Simulation summary

## h-barium titanate, W incorporated on the Ti sublattice (site 1 of 2), 1 in 6
AM05 results
remark: doubtful: it includes the strain energy of another functional's geometry
energy of substitution: 3.3 eV

## Ag13In2 (P-1, #2)
r2SCAN+SOC results
formation energy: 0.0 eV atom⁻¹